Simulation summary

[PET-OMAD-S (machine-learned potential)] WSe2 [P-3m1], under 8 GPa (remark: doubtful: it includes the strain energy of another functional's geometry): enthalpy relative to the P-6m2 phase = 143.2 meV atom⁻¹